{"formula": "gaseous SiCl3(iPr-amd)", "case": "name: trichloro(N,N'-diisopropylacetamidinato)silane", "xc": "binary-encounter-Bethe (BEB) theory on G0W0 levels//ωB97X-D3(BJ)", "remark": "not checked against measurements", "electron-impact TICS at 10 eV [Å²]": 0.134, "electron-impact TICS at 12 eV [Å²]": 1.21, "electron-impact TICS at 15 eV [Å²]": 5.31, "electron-impact TICS at 20 eV [Å²]": 14.3, "electron-impact TICS at 30 eV [Å²]": 27.3, "electron-impact TICS at 50 eV [Å²]": 37.7}
{"formula": "gaseous CBr2I2", "case": "name: dibromodiiodomethane", "xc": "binary-encounter-Bethe (BEB) theory on G0W0 levels//ωB97X-D3(BJ)", "remark": "not checked against measurements", "electron-impact TICS at 10 eV [Å²]": 0.161, "electron-impact TICS at 12 eV [Å²]": 2.10, "electron-impact TICS at 15 eV [Å²]": 5.88, "electron-impact TICS at 20 eV [Å²]": 11.3, "electron-impact TICS at 30 eV [Å²]": 17.6, "electron-impact TICS at 50 eV [Å²]": 21.3}
{"formula": "gaseous FeBr(CO)3", "case": "name: bromotricarbonyliron", "xc": "binary-encounter-Bethe (BEB) theory on G0W0 levels//ωB97X-D3(BJ)", "remark": "not checked against measurements; a ground state's spin is unsure", "electron-impact TICS at 10 eV [Å²]": 0.279, "electron-impact TICS at 12 eV [Å²]": 1.20, "electron-impact TICS at 15 eV [Å²]": 2.60, "electron-impact TICS at 20 eV [Å²]": 5.31, "electron-impact TICS at 30 eV [Å²]": 10.2, "electron-impact TICS at 50 eV [Å²]": 14.8}
{"formula": "gaseous BClI", "case": "name: chloroiodoboron", "xc": "binary-encounter-Bethe (BEB) theory on G0W0 levels//ωB97X-D3(BJ)", "remark": "not checked against measurements", "electron-impact TICS at 10 eV [Å²]": 0.175, "electron-impact TICS at 12 eV [Å²]": 0.883, "electron-impact TICS at 15 eV [Å²]": 2.51, "electron-impact TICS at 20 eV [Å²]": 5.20, "electron-impact TICS at 30 eV [Å²]": 8.47, "electron-impact TICS at 50 eV [Å²]": 10.5}
{"formula": "gaseous MoCl(CO)2", "case": "name: dicarbonylchloromolybdenum", "xc": "binary-encounter-Bethe (BEB) theory on G0W0 levels//ωB97X-D3(BJ)", "remark": "not checked against measurements; a ground state's spin is unsure", "electron-impact TICS at 10 eV [Å²]": 0.331, "electron-impact TICS at 12 eV [Å²]": 1.11, "electron-impact TICS at 15 eV [Å²]": 2.87, "electron-impact TICS at 20 eV [Å²]": 5.97, "electron-impact TICS at 30 eV [Å²]": 10.5, "electron-impact TICS at 50 eV [Å²]": 14.1}
{"formula": "gaseous Zr(vinyl)4", "case": "name: tetravinylzirconium", "xc": "binary-encounter-Bethe (BEB) theory on Hartree-Fock orbitals with an ωB97M-V threshold", "remark": "not checked against measurements", "electron-impact TICS at 10 eV [Å²]": 0.219, "electron-impact TICS at 12 eV [Å²]": 1.84}
{"formula": "gaseous GaMe2(vinyl)", "case": "name: dimethyl(vinyl)gallium", "xc": "binary-encounter-Bethe (BEB) theory on Hartree-Fock orbitals with an ωB97M-V threshold", "remark": "not checked against measurements", "electron-impact TICS at 10 eV [Å²]": 0.106, "electron-impact TICS at 12 eV [Å²]": 0.949, "electron-impact TICS at 15 eV [Å²]": 2.30}
{"formula": "gaseous C2HCl3", "case": "name: trichloroethylene", "xc": "binary-encounter-Bethe (BEB) theory on G0W0 levels//ωB97X-D3(BJ)", "remark": "not checked against measurements", "electron-impact TICS at 10 eV [Å²]": 0.0393, "electron-impact TICS at 12 eV [Å²]": 0.352, "electron-impact TICS at 15 eV [Å²]": 1.89, "electron-impact TICS at 20 eV [Å²]": 5.14, "electron-impact TICS at 30 eV [Å²]": 9.72, "electron-impact TICS at 50 eV [Å²]": 13.4}
{"formula": "gaseous ZnMe(OMe)", "case": "name: methoxo(methyl)zinc", "xc": "binary-encounter-Bethe (BEB) theory on G0W0 levels//ωB97X-D3(BJ)", "remark": "not checked against measurements", "electron-impact TICS at 10 eV [Å²]": 0.0199, "electron-impact TICS at 12 eV [Å²]": 0.461, "electron-impact TICS at 15 eV [Å²]": 1.40, "electron-impact TICS at 20 eV [Å²]": 3.60, "electron-impact TICS at 30 eV [Å²]": 6.92, "electron-impact TICS at 50 eV [Å²]": 9.95}
{"formula": "gaseous Ti(SiH3)(NMe2)3", "case": "name: tris(dimethylamido)(silyl)titanium", "xc": "binary-encounter-Bethe (BEB) theory on Hartree-Fock orbitals with an ωB97M-V threshold", "remark": "not checked against measurements", "electron-impact TICS at 10 eV [Å²]": 0.626, "electron-impact TICS at 12 eV [Å²]": 1.86, "electron-impact TICS at 15 eV [Å²]": 4.77, "electron-impact TICS at 20 eV [Å²]": 11.3, "electron-impact TICS at 30 eV [Å²]": 21.1, "electron-impact TICS at 50 eV [Å²]": 29.1}
{"formula": "gaseous ZrCpF3", "case": "name: (cyclopentadienyl)trifluorozirconium", "xc": "binary-encounter-Bethe (BEB) theory on G0W0 levels//ωB97X-D3(BJ)", "remark": "not checked against measurements", "electron-impact TICS at 10 eV [Å²]": 0.0210, "electron-impact TICS at 12 eV [Å²]": 0.538, "electron-impact TICS at 15 eV [Å²]": 1.52, "electron-impact TICS at 20 eV [Å²]": 5.06, "electron-impact TICS at 30 eV [Å²]": 10.7, "electron-impact TICS at 50 eV [Å²]": 16.1}
{"formula": "gaseous Ni(vtms)(CO)2", "case": "name: dicarbonyl(vinyltrimethylsilane)nickel", "xc": "binary-encounter-Bethe (BEB) theory on G0W0 levels//ωB97X-D3(BJ)", "remark": "not checked against measurements", "electron-impact TICS at 10 eV [Å²]": 0.501, "electron-impact TICS at 12 eV [Å²]": 1.48, "electron-impact TICS at 15 eV [Å²]": 3.73, "electron-impact TICS at 20 eV [Å²]": 9.49, "electron-impact TICS at 30 eV [Å²]": 18.3, "electron-impact TICS at 50 eV [Å²]": 25.9}
{"formula": "gaseous BHMe", "case": "name: hydrido(methyl)boron", "xc": "binary-encounter-Bethe (BEB) theory on G0W0 levels//ωB97X-D3(BJ)", "remark": "not checked against measurements", "electron-impact TICS at 10 eV [Å²]": 0.245, "electron-impact TICS at 12 eV [Å²]": 0.494, "electron-impact TICS at 15 eV [Å²]": 0.987, "electron-impact TICS at 20 eV [Å²]": 2.38, "electron-impact TICS at 30 eV [Å²]": 4.29, "electron-impact TICS at 50 eV [Å²]": 5.67}
{"formula": "gaseous SbCl", "case": "name: antimony monochloride", "xc": "binary-encounter-Bethe (BEB) theory on G0W0 levels//ωB97X-D3(BJ)", "remark": "not checked against measurements", "electron-impact TICS at 10 eV [Å²]": 0.383, "electron-impact TICS at 12 eV [Å²]": 0.973, "electron-impact TICS at 15 eV [Å²]": 2.53, "electron-impact TICS at 20 eV [Å²]": 4.71, "electron-impact TICS at 30 eV [Å²]": 7.21, "electron-impact TICS at 50 eV [Å²]": 8.59}
{"formula": "gaseous InCl(NEt2)", "case": "name: chloro(diethylamido)indium", "xc": "binary-encounter-Bethe (BEB) theory on G0W0 levels//ωB97X-D3(BJ)", "remark": "not checked against measurements", "electron-impact TICS at 10 eV [Å²]": 0.386, "electron-impact TICS at 12 eV [Å²]": 1.65, "electron-impact TICS at 15 eV [Å²]": 4.24, "electron-impact TICS at 20 eV [Å²]": 9.14, "electron-impact TICS at 30 eV [Å²]": 16.0, "electron-impact TICS at 50 eV [Å²]": 21.5}
{"formula": "gaseous SeMe(OSiMe3)", "case": "name: methyl(trimethylsiloxo)selenium", "xc": "binary-encounter-Bethe (BEB) theory on G0W0 levels//ωB97X-D3(BJ)", "remark": "not checked against measurements", "electron-impact TICS at 10 eV [Å²]": 0.398, "electron-impact TICS at 12 eV [Å²]": 1.24, "electron-impact TICS at 15 eV [Å²]": 3.43, "electron-impact TICS at 20 eV [Å²]": 8.65, "electron-impact TICS at 30 eV [Å²]": 15.8, "electron-impact TICS at 50 eV [Å²]": 21.3}
{"formula": "gaseous MoCl5(OMe2)", "case": "name: pentachloro(dimethyl ether)molybdenum", "xc": "binary-encounter-Bethe (BEB) theory on G0W0 levels//ωB97X-D3(BJ)", "remark": "not checked against measurements", "electron-impact TICS at 10 eV [Å²]": 0.0527, "electron-impact TICS at 12 eV [Å²]": 0.950, "electron-impact TICS at 15 eV [Å²]": 4.70, "electron-impact TICS at 20 eV [Å²]": 11.9, "electron-impact TICS at 30 eV [Å²]": 21.7, "electron-impact TICS at 50 eV [Å²]": 29.2}
{"formula": "gaseous V(SH)3", "case": "name: tris(sulfanyl)vanadium", "xc": "binary-encounter-Bethe (BEB) theory on Hartree-Fock orbitals with an ωB97M-V threshold", "remark": "not checked against measurements; its ionization threshold is unsure", "electron-impact TICS at 10 eV [Å²]": 0.0417}
{"formula": "gaseous InMe2Et", "case": "name: ethyldimethylindium", "xc": "binary-encounter-Bethe (BEB) theory on G0W0 levels//ωB97X-D3(BJ)", "remark": "not checked against measurements", "electron-impact TICS at 10 eV [Å²]": 0.327, "electron-impact TICS at 12 eV [Å²]": 1.00, "electron-impact TICS at 15 eV [Å²]": 2.91, "electron-impact TICS at 20 eV [Å²]": 6.93, "electron-impact TICS at 30 eV [Å²]": 12.5, "electron-impact TICS at 50 eV [Å²]": 16.9}
{"formula": "gaseous PtH2", "case": "name: platinum dihydride", "xc": "binary-encounter-Bethe (BEB) theory on G0W0 levels//ωB97X-D3(BJ)", "remark": "not checked against measurements", "electron-impact TICS at 10 eV [Å²]": 0.209, "electron-impact TICS at 12 eV [Å²]": 0.981, "electron-impact TICS at 15 eV [Å²]": 2.30, "electron-impact TICS at 20 eV [Å²]": 4.31, "electron-impact TICS at 30 eV [Å²]": 6.66, "electron-impact TICS at 50 eV [Å²]": 8.27}
{"formula": "gaseous AlMe2(hfac)", "case": "name: (hexafluoroacetylacetonato)dimethylaluminium", "xc": "binary-encounter-Bethe (BEB) theory on G0W0 levels//ωB97X-D3(BJ)", "remark": "not checked against measurements", "electron-impact TICS at 10 eV [Å²]": 0.0173, "electron-impact TICS at 12 eV [Å²]": 0.416, "electron-impact TICS at 15 eV [Å²]": 1.95, "electron-impact TICS at 20 eV [Å²]": 6.27, "electron-impact TICS at 30 eV [Å²]": 14.6, "electron-impact TICS at 50 eV [Å²]": 22.8}
{"formula": "gaseous Ru(C4H6)(CO)3", "case": "name: (butadiene)tricarbonylruthenium", "xc": "binary-encounter-Bethe (BEB) theory on G0W0 levels//ωB97X-D3(BJ)", "remark": "not checked against measurements", "electron-impact TICS at 10 eV [Å²]": 0.513, "electron-impact TICS at 12 eV [Å²]": 1.73, "electron-impact TICS at 15 eV [Å²]": 3.87, "electron-impact TICS at 20 eV [Å²]": 8.87, "electron-impact TICS at 30 eV [Å²]": 16.8, "electron-impact TICS at 50 eV [Å²]": 23.5}
{"formula": "gaseous Si(SiMe3)F2", "case": "name: difluoro(trimethylsilyl)silicon", "xc": "binary-encounter-Bethe (BEB) theory on G0W0 levels//ωB97X-D3(BJ)", "remark": "not checked against measurements", "electron-impact TICS at 10 eV [Å²]": 0.242, "electron-impact TICS at 12 eV [Å²]": 0.656, "electron-impact TICS at 15 eV [Å²]": 2.02, "electron-impact TICS at 20 eV [Å²]": 5.91, "electron-impact TICS at 30 eV [Å²]": 11.7, "electron-impact TICS at 50 eV [Å²]": 16.5}
{"formula": "gaseous NiCl", "case": "name: nickel monochloride", "xc": "binary-encounter-Bethe (BEB) theory on G0W0 levels//ωB97X-D3(BJ)", "remark": "not checked against measurements; an electronic state is unsure", "electron-impact TICS at 10 eV [Å²]": 0.0997, "electron-impact TICS at 12 eV [Å²]": 0.585, "electron-impact TICS at 15 eV [Å²]": 1.60, "electron-impact TICS at 20 eV [Å²]": 2.99, "electron-impact TICS at 30 eV [Å²]": 4.90, "electron-impact TICS at 50 eV [Å²]": 6.70}
{"formula": "gaseous In(SiMe3)Cl2", "case": "name: dichloro(trimethylsilyl)indium", "xc": "binary-encounter-Bethe (BEB) theory on G0W0 levels//ωB97X-D3(BJ)", "remark": "not checked against measurements", "electron-impact TICS at 10 eV [Å²]": 0.0499, "electron-impact TICS at 12 eV [Å²]": 0.829, "electron-impact TICS at 15 eV [Å²]": 3.76, "electron-impact TICS at 20 eV [Å²]": 9.55, "electron-impact TICS at 30 eV [Å²]": 17.2, "electron-impact TICS at 50 eV [Å²]": 23.0}
{"formula": "gaseous AsH2(NEt2)", "case": "name: (diethylamino)arsine", "xc": "binary-encounter-Bethe (BEB) theory on G0W0 levels//ωB97X-D3(BJ)", "remark": "not checked against measurements", "electron-impact TICS at 10 eV [Å²]": 0.282, "electron-impact TICS at 12 eV [Å²]": 1.00, "electron-impact TICS at 15 eV [Å²]": 3.11, "electron-impact TICS at 20 eV [Å²]": 7.50, "electron-impact TICS at 30 eV [Å²]": 13.7, "electron-impact TICS at 50 eV [Å²]": 18.5}
{"formula": "gaseous MoCl2(NMe2)", "case": "name: dichloro(dimethylamido)molybdenum", "xc": "binary-encounter-Bethe (BEB) theory on Hartree-Fock orbitals with an ωB97M-V threshold", "remark": "not checked against measurements", "electron-impact TICS at 10 eV [Å²]": 0.158}
{"formula": "gaseous Ru(chd)(CO)3", "case": "name: tricarbonyl(1,3-cyclohexadiene)ruthenium", "xc": "binary-encounter-Bethe (BEB) theory on G0W0 levels//ωB97X-D3(BJ)", "remark": "not checked against measurements", "electron-impact TICS at 10 eV [Å²]": 0.706, "electron-impact TICS at 12 eV [Å²]": 2.05, "electron-impact TICS at 15 eV [Å²]": 4.77, "electron-impact TICS at 20 eV [Å²]": 10.9, "electron-impact TICS at 30 eV [Å²]": 20.4, "electron-impact TICS at 50 eV [Å²]": 28.3}
{"formula": "gaseous P4", "case": "name: tetraphosphorus", "xc": "binary-encounter-Bethe (BEB) theory on G0W0 levels//ωB97X-D3(BJ)", "remark": "not checked against measurements", "electron-impact TICS at 10 eV [Å²]": 0.154, "electron-impact TICS at 12 eV [Å²]": 1.77, "electron-impact TICS at 15 eV [Å²]": 4.66, "electron-impact TICS at 20 eV [Å²]": 8.52, "electron-impact TICS at 30 eV [Å²]": 13.0, "electron-impact TICS at 50 eV [Å²]": 15.4}
{"formula": "gaseous CoI(CO)", "case": "name: carbonyliodocobalt", "xc": "binary-encounter-Bethe (BEB) theory on Hartree-Fock orbitals with an ωB97M-V threshold", "remark": "not checked against measurements; its ionization threshold is unsure", "electron-impact TICS at 10 eV [Å²]": 0.531, "electron-impact TICS at 12 eV [Å²]": 1.73, "electron-impact TICS at 15 eV [Å²]": 3.43, "electron-impact TICS at 20 eV [Å²]": 5.62, "electron-impact TICS at 30 eV [Å²]": 8.60}
{"formula": "gaseous ZnEt(nBu)", "case": "name: butyl(ethyl)zinc", "xc": "binary-encounter-Bethe (BEB) theory on G0W0 levels//ωB97X-D3(BJ)", "remark": "not checked against measurements", "electron-impact TICS at 10 eV [Å²]": 0.223, "electron-impact TICS at 12 eV [Å²]": 0.791, "electron-impact TICS at 15 eV [Å²]": 3.06, "electron-impact TICS at 20 eV [Å²]": 7.69, "electron-impact TICS at 30 eV [Å²]": 14.4, "electron-impact TICS at 50 eV [Å²]": 19.9}
{"formula": "gaseous Ir(NO)", "case": "name: nitrosyliridium", "xc": "binary-encounter-Bethe (BEB) theory on Hartree-Fock orbitals with an ωB97M-V threshold", "remark": "not checked against measurements; its ionization threshold is unsure", "electron-impact TICS at 10 eV [Å²]": 0.774, "electron-impact TICS at 12 eV [Å²]": 1.91, "electron-impact TICS at 15 eV [Å²]": 3.52, "electron-impact TICS at 20 eV [Å²]": 5.53, "electron-impact TICS at 30 eV [Å²]": 8.22}